Compound & Space group & System & Method & Remark & Work function [eV] \\
\hline
NbWS2Se2 & Cm & sheet, 1-layer & PBE+D3(BJ) & doubtful & 5.35 \\
ZrTa2C3(11-20) & P-3m1 & 9.6-Å-thick slab & PBEsol & - & 3.77 \\
CaGe & - & (001) film, approximately 8 Å thick, with La on the outermost Ca sites & r²SCAN & - & 2.50 \\
Ti2GaAl(110) & Pmmm & 9.3-Å-thick slab & PBE & - & 4.28 \\